1. Cs2GeSb2 in C2/c, In substituting for Ge, 1 in 6: r2SCAN ΔE_sub -0.1 eV
2. Y2Pd4GaGe3 in C222, As substituting for Ge (4-fold site), 1 in 9: PBEsol ΔE_sub 0.1 eV
3. Fe₇Co in Fmmm, Pt_{Co}, substituted fraction x = 1/4: MACE-MPA-0 (machine-learned potential) ΔE_sub -0.4 eV
4. Hf₂Ta₂Se₇Te in Pm, Cl_{Se} (site 5 of 7), substituted fraction x = 1/14: PET-MAD-S 1.6 (machine-learned potential) (remark: doubtful: it includes the strain energy of another functional's geometry) ΔE_sub -0.6 eV
5. ScNbC₂ in P6₃/mmc, W_{Sc}, substituted fraction x = 1/8: PBEsol ΔE_sub 0.4 eV
6. MgCdTe₂ in Cm, Zn_{Cd} (site 1 of 2), substituted fraction x = 1/12: r2SCAN ΔE_sub 0.1 eV
7. TiMo2Si2C5 in P3m1, In substituting for Si (site 1 of 2), 1 in 8: PET-OMAD-S (machine-learned potential) ΔE_sub 2.8 eV
8. fergusonite LaNbO₄, Sb_{Nb}, substituted fraction x = 1/4: LDA (remark: doubtful: it includes the strain energy of another functional's geometry) ΔE_sub 5.1 eV
9. Mg₃Y₃RhCuZn in P3, La_{Y}, substituted fraction x = 1/9: HSE06 ΔE_sub 0.1 eV
10. CaTi₂O₄ in Cmcm, P_{O} (next to 2 Ca and 3 Ti), substituted fraction x = 1/24: r2SCAN+rVV10 ΔE_sub 6.9 eV
11. Cs₂NbBr₂I₄ in I4/mmm, Bi_{Nb}, substituted fraction x = 1/4: PBEsol ΔE_sub 0.0 eV
12. CaZn₂TeO₆ in R3, S_{O} (site 1 of 2), substituted fraction x = 1/24: MS1 (remark: doubtful: it includes the strain energy of another functional's geometry) ΔE_sub 2.7 eV
13. Bi₂O₂Te in I4/mmm, Ta_{Bi}, substituted fraction x = 1/10: SevenNet-0 (machine-learned potential) ΔE_sub -1.9 eV
14. chalcopyrite AgInSe2 in I-42d, Ni substituting for Ag, 1 in 8: r2SCAN ΔE_sub 0.5 eV
15. M-YTaO₄ in C2/c, Ge_{Ta}, substituted fraction x = 1/4: r2SCAN+D3(BJ) (remark: doubtful: it includes the strain energy of another functional's geometry) ΔE_sub 6.9 eV
16. AlB₂ in P6/mmm, Ga_{B}, substituted fraction x = 1/48: PBEsol ΔE_sub 3.3 eV
17. CaFeSbO₅ in C2/c, Mn_{Fe}, substituted fraction x = 1/4: HSE06 ΔE_sub 0.4 eV
18. Zr₅Ga₃O in P6₃/mcm, Sn_{Zr} (17-fold site), substituted fraction x = 1/20: PBEsol ΔE_sub 1.6 eV
19. In2Ga3Sb5 in F222, Hg substituting for Ga (site 2 of 2), 1 in 9: HSE06 ΔE_sub 1.0 eV
20. FrRb₂Au₃Bi₂ in R3̄m, Ge_{Bi}, substituted fraction x = 1/8: r2SCAN (remark: doubtful) ΔE_sub 0.8 eV
21. Mo5RuAgAl in Pmm2, Si substituting for Al, 1 in 4: HSE06 ΔE_sub -0.2 eV
22. RuPt₁₂Pd₃ in P4/mmm, Ag_{Pt} (site 4 of 5), substituted fraction x = 1/24: r2SCAN ΔE_sub 0.4 eV
23. K₂SiP₂ in Ibam, Ge_{Si}, substituted fraction x = 1/6: HSE06 (remark: doubtful: it includes the strain energy of another functional's geometry) ΔE_sub 0.6 eV
24. Sc6In2O in Fm-3m, Si substituting for In, 1 in 8: HSE06 ΔE_sub 0.0 eV